DFT results

- orthorhombic GeHfTe₃ in Pnma: r2SCAN+rVV10 n(Te 5p) per atom summed over filled states 4.3, VBM-referenced center of mass of the occupied Te 5p partial DOS -2.81 eV
- tetragonal Pd₇Se₂Sn in I4/mmm: r2SCAN meta-GGA Re εr at 633 nm wavelength -5.3, imaginary part of the dielectric function at 633 nm 14
- tetragonal Mg₄Rh₅Sc in P4/mmm: r2SCAN meta-GGA spectral width of the indefinite-permittivity range 0.00 eV, interband ε2 averaged over 800–2500 nm 21
- monoclinic CuIrLa₂O₆ in C2/m: r2SCAN meta-GGA electron effective mass along [010] 1.1 m0, c-axis electron effective mass 9.0 m0
- triclinic As₂BaCo₂O₈ in P-1: r2SCAN+U mean atoms-in-molecules (AIM) charge on Ba 1.67 e, mean atoms-in-molecules (AIM) charge on Co 1.45 e, mean atoms-in-molecules (AIM) charge on As 2.80 e, mean atoms-in-molecules (AIM) charge on O -1.27 e
- Rb6InP3 in P1: r2SCAN+rVV10 electron effective mass m* 0.25 m0
- tetragonal CrNi₅Pd₂ in I4/mmm: r2SCAN meta-GGA mean Cr Bader volume 9.9 Å³, mean Ni Bader volume 11.4 Å³, mean Pd Bader volume 14.5 Å³
- monoclinic In₂MnSbSe₆ in C2/c: r2SCAN+rVV10 electric field gradient Vzz at Mn -0.08 ×10²¹ V/m², ηQ(Mn) 0.28, absolute value of the nuclear quadrupole coupling constant of manganese 0.664 MHz, highest pure quadrupole resonance frequency of manganese 0.196 MHz, electric field gradient Vzz at In 6.33 ×10²¹ V/m², ηQ(In) 0.28
- triclinic EuZn(OH)₄·H₂O in P-1: r2SCAN meta-GGA μ0M 0.63 T, spin polarisation P(EF) 90 %
- double perovskite IrMgNd₂O₆: r2SCAN shifted to the HSE06 gap (remark: 4f levels left out) calculated excess of the optical onset over the energy gap 0.01 eV, direct absorption edge (α = 10 μm⁻¹) 1.58 eV, coefficient of direct absorption for 589 nm light 22 per μm, limiting efficiency of a 0.5-micrometre-thick solar cell based on the direct absorption spectrum 25.3 %
- monoclinic Al₂O₃ in C2/c: r2SCAN meta-GGA n(Al 3p) per atom summed over filled states 0.7, VBM-referenced center of mass of the occupied Al 3p partial DOS -3.99 eV, n(O 2p) per atom summed over filled states 5.2, VBM-referenced center of mass of the occupied O 2p partial DOS -2.90 eV
- orthorhombic Au₅Ca₂Zn₅ in Pmmm: r2SCAN meta-GGA ρλ figure of merit along the worst transport axis 15.0 ×10⁻¹⁶ Ω m²
- BaGaN in Pmma: r2SCAN+rVV10 450 nm reflectance 23 %, 550 nm reflectance 27 %, 633 nm reflectance 25 %, 650 nm reflectance 24 %
- cubic FeHf₂Mn in Fm-3m: r2SCAN meta-GGA interband ε2 at 3 eV 14, interband ε2 at 5 eV 10
- Sc4GeS2 in Cmcm: r2SCAN meta-GGA (remark: metallic, and in good metals electrons carry most of the heat) carrier thermal conductivity LσT at room temperature calculated with PBEsol 7.2 W m⁻¹ K⁻¹, B/G 1.81, longitudinal wave velocity 6.52 km/s, shear-wave speed cs 3.67 km/s, vm 4.09 km/s, θD 453 K, κL,min 1.1 W m⁻¹ K⁻¹
- monoclinic Be₂La₂O₅ in C2/c: r2SCAN meta-GGA mean La Bader volume 17.4 Å³, mean Be Bader volume 1.4 Å³, mean O Bader volume 13.1 Å³
- K3La2PuS6 in C2/m: r2SCAN+rVV10 electric field gradient Vzz at La 6.31 ×10²¹ V/m², ηQ(La) 0.04, absolute value of the nuclear quadrupole coupling constant of lanthanum 31.4 MHz, highest pure quadrupole resonance frequency of lanthanum 6.73 MHz
- Li2PaTe3 in C2/m: r2SCAN+rVV10 Pa spin moment magnitude (with SOC) 0.96 μ_B
- rhombohedral Cl₆InLi₂Tl in R-3: r2SCAN with spin–orbit coupling energy separation of the spin-split valence bands 0.00 meV, k-linear spin-splitting coefficient of the valence band 0.00 eV Å, energy separation of the spin-split conduction bands 0.00 meV, linear spin-splitting coefficient of the conduction band 0.00 eV Å
- orthorhombic CH₇ClCuN₂O₆ in Pnma: r2SCAN+rVV10 magnetization M 0.00 Bohr magnetons per atom
- trigonal AlBa₃Fe₂O₉ in P-3m1: r2SCAN+U Re εr at 633 nm wavelength 1.7, imaginary part of the dielectric function at 633 nm 3.4
- orthorhombic BaGe₂Mg₅ in Immm: r2SCAN meta-GGA (remark: metallic, and in good metals electrons carry most of the heat) B/G 1.23, longitudinal wave velocity 5.16 km/s, shear-wave speed cs 3.23 km/s, vm 3.55 km/s, θD 366 K, κL,min 0.77 W m⁻¹ K⁻¹
- monoclinic EuI₄Pb in P2/m: r2SCAN+rVV10 Eu magnetic moment 6.93 μ_B
- orthorhombic AsLa₄OP₂ in Cmcm: r2SCAN+rVV10 interband ε2 at 3 eV 7.5, interband ε2 at 5 eV 6.4